Computed values

Calculations on the (001) surface of YScIr (space group Pnma) (4.3 Å film) with DFT-PBEsol yield an electronic DOS in a window of about ±0.2 eV centered on the Fermi energy of 0.765 states/eV per atom. Calculations on Co4 Hf5 Zn1 (space group P4/mmm) with HISS yield an electronic DOS in a window of about ±0.2 eV centered on the Fermi energy of 0.273 states/eV per atom, a spin polarization near E_F of 73.50 % and a largest local magnetic moment (spin contribution) of 1.717 μ_B. With DFT-r2SCAN, we obtain for the (100) facet of Ta1 W2 (space group C2/m) (9.6 Å slab) an electronic DOS in a window of about ±0.2 eV centered on the Fermi energy of 1.005 states/eV per atom. Calculations on Cu4 Ni4 Zn1 (space group I4/mmm) with DFT-PBEsol yield an electronic DOS in a window of about ±0.2 eV centered on the Fermi energy of 0.843 states/eV per atom, a Hill shear modulus of 75.64 GPa, a VRH Young's modulus of 200.3 GPa, an elastic stiffness constant C11 of 324.2 GPa, an elastic stiffness constant C12 of 86.57 GPa and an elastic stiffness constant C13 of 159.2 GPa. Calculations on the (100) facet of copper germanide (space group I4/mmm) (14.7 Å slab) with HISS (remark: doubtful) yield an electronic DOS in a window of about ±0.2 eV centered on the Fermi energy of 0.302 states/eV per atom. Calculations on the (100) facet of Ga1 Ir2 Si1 Y1 (space group P4/nmm) (6.1 Å slab) with DFT-r2SCAN yield an electronic DOS in a window of about ±0.2 eV centered on the Fermi energy of 0.461 states/eV per atom. Calculations on the (100) facet of As2 Cu1 Lu1 (space group P4/nmm) (9.5 Å slab) with DFT-r2SCAN yield an electronic DOS in a window of about ±0.2 eV centered on the Fermi energy of 0.322 states/eV per atom. Calculations on the (10-10) facet of Ni2 W1 (space group P6/mmm) (10.5 Å slab) with WC yield an electronic DOS in a window of about ±0.2 eV centered on the Fermi energy of 0.933 states/eV per atom. With DFT-PBEsol, we obtain for the (100) facet of In1 La2 Pt2 (space group P4/mbm) (3.9 Å slab) (remark: doubtful) an electronic DOS in a window of about ±0.2 eV centered on the Fermi energy of 0.886 states/eV per atom. Calculations on the (0001) facet of Cr3 N2 (space group R-3c) (7.1 Å slab) with DFT (LDA) yield an electronic DOS in a window of about ±0.2 eV centered on the Fermi energy of 0.972 states/eV per atom. With DFT-r2SCAN, we obtain for a thin (001)-oriented layer of Bi1 Nb1 Zr3 (roughly 11 angstroms thick, using the ordered phase's crystallographic axes) an electronic DOS in a window of about ±0.2 eV centered on the Fermi energy of 1.271 states/eV per atom. Calculations on Cu3Au-type Mn3Sb with rev-vdW-DF2 yield an electronic DOS in a window of about ±0.2 eV centered on the Fermi energy of 1.385 states/eV per atom, a Fermi velocity averaged over the Fermi surface of 1.898 10⁵ m/s, a spin polarization near E_F of -13.01 % and a largest local magnetic moment (spin contribution) of 3.023 μ_B. Calculations on the (010) facet of Mg5 Rh6 Te1 (space group Cmmm) (19.7 Å slab) with BEEF-vdW yield an electronic DOS in a window of about ±0.2 eV centered on the Fermi energy of 0.381 states/eV per atom. Calculations on SrAg2SbAs (space group P4/nmm) with HISS (remark: doubtful) yield an electronic DOS in a window of about ±0.2 eV centered on the Fermi energy of 0.350 states/eV per atom. With DFT-r2SCAN, we obtain for Ni1 Sn1 Y1 (space group P-62m) an electronic DOS in a window of about ±0.2 eV centered on the Fermi energy of 0.362 states/eV per atom. With DFT-HSE06, we obtain for the (001) surface of TaPt2 (space group I4/mmm) (12.6 Å film) an electronic DOS in a window of about ±0.2 eV centered on the Fermi energy of 0.401 states/eV per atom. Calculations on the (11-20) facet of In1 Sn1 (space group P-6m2) (9.7 Å slab) with HSE12 (remark: doubtful) yield an electronic DOS in a window of about ±0.2 eV centered on the Fermi energy of 0.479 states/eV per atom. Calculations on the (100) facet of Ge4 Hf2 Ti3 (space group P21/c) (12.9 Å slab) with EV93 yield an electronic DOS in a window of about ±0.2 eV centered on the Fermi energy of 0.735 states/eV per atom. With DFT-HSE06, we obtain for a thin (100)-oriented layer of C2 Nb2 Zr1 (~10 Å thick, indexed on the ordered crystal's axes, outermost C replaced by Si) an electronic DOS in a window of about ±0.2 eV centered on the Fermi energy of 0.367 states/eV per atom. With DFT-HSE06, we obtain for the (001) surface of TaV5W6 (space group Immm) (19.6 Å film) an electronic DOS in a window of about ±0.2 eV centered on the Fermi energy of 0.698 states/eV per atom. Calculations on the (10-10) facet of Ga1 Mg1 Sc1 (space group P-62m) (18.1 Å slab) with DFT-HSE06 yield an electronic DOS in a window of about ±0.2 eV centered on the Fermi energy of 0.351 states/eV per atom. With DFT-r2SCAN, we obtain for a (111) film of Mn8N (about 8 Å thick, with Fe for the outermost Mn) an electronic DOS in a window of about ±0.2 eV centered on the Fermi energy of 0.862 states/eV per atom, a spin polarization near E_F of -46.92 % and a largest local magnetic moment (spin contribution) of 3.476 μ_B. With HISS, we obtain for the (110) facet of Cu1 Mo1 Pt2 (space group P4/mmm) (3.9 Å slab) (remark: doubtful) an electronic DOS in a window of about ±0.2 eV centered on the Fermi energy of 0.611 states/eV per atom. Calculations on the (001) surface of La5PSe4 (space group I4/mmm) (15.0 Å film) with DFT-HSE06 yield an electronic DOS in a window of about ±0.2 eV centered on the Fermi energy of 0.393 states/eV per atom. Calculations on Sb3Te2Se2 (space group C2/m) with DFT-r2SCAN yield an electronic DOS in a window of about ±0.2 eV centered on the Fermi energy of 0.384 states/eV per atom. Calculations on a thin (11-20)-oriented layer of vanadium aluminum carbide (~7 Å thick, indexed on the ordered crystal's axes, outermost Al replaced by In) with DFT-PBEsol yield an electronic DOS in a window of about ±0.2 eV centered on the Fermi energy of 0.766 states/eV per atom. Calculations on the (100) facet of In1 Ir1 (space group C2/m) (17.4 Å slab) with DFT-PBEsol (remark: doubtful: the cells may differ in a second way, such as a distortion that only some of them made, so their differences needn't come from the stated change) yield an electronic DOS in a window of about ±0.2 eV centered on the Fermi energy of 0.766 states/eV per atom. Calculations on In1 Pt2 Tb1 (space group P63/mmc) with DFT-PBEsol yield an electronic DOS in a window of about ±0.2 eV centered on the Fermi energy of 2.416 states/eV per atom, a spin polarization near E_F of -79.06 % and a largest local magnetic moment (spin contribution) of 5.943 μ_B. Calculations on the (110) facet of Cu2 In4 Sr3 (space group C2/m) (17.2 Å slab) with vdW-DF3-opt2 (remark: doubtful: the cells may differ in a second way, such as a distortion that only some of them made, so their differences needn't come from the stated change) yield an electronic DOS in a window of about ±0.2 eV centered on the Fermi energy of 0.674 states/eV per atom. With DFT-r2SCAN, we obtain for the (11-20) facet of As2 Ba1 La1 Ni2 (space group P-3m1) (6.2 Å slab) an electronic DOS in a window of about ±0.2 eV centered on the Fermi energy of 1.142 states/eV per atom. With DFT-PBEsol, we obtain for the (110) facet of Co5 Nb1 Sc4 (space group P4/mmm) (8.7 Å slab) an electronic DOS in a window of about ±0.2 eV centered on the Fermi energy of 0.839 states/eV per atom, a spin polarization near E_F of 1.75 % and a largest local magnetic moment (spin contribution) of 0.228 μ_B. Calculations on Mn3Ga2Al (space group Cmmm) with DFT-PBEsol yield an electronic DOS in a window of about ±0.2 eV centered on the Fermi energy of 0.500 states/eV per atom, a spin polarization near E_F of -31.55 %, a Hill shear modulus of 81.43 GPa, a VRH Young's modulus of 207.1 GPa, a largest local magnetic moment (spin contribution) of 2.436 μ_B and a VRH Poisson's ratio of 0.271.